Compound & System & Method & Remark & Lowest resonant phonon-scattering frequency (sharp or broad, from the scattering phase shifts) [THz] \\
\hline
4H-CSi & H$_{C}$, 4H, H_C(k), q = +1, H relaxed off-site & HSE06 (partly with r²SCAN force constants) + T-matrix & not checked against measurements; the defect's scattering is probably a little low; a charged defect's resonance can depend on the cell's size; from a small supercell, whose images affect the defect strongly; rough, as an atom is too loosely held to be harmonic & 3.7 \\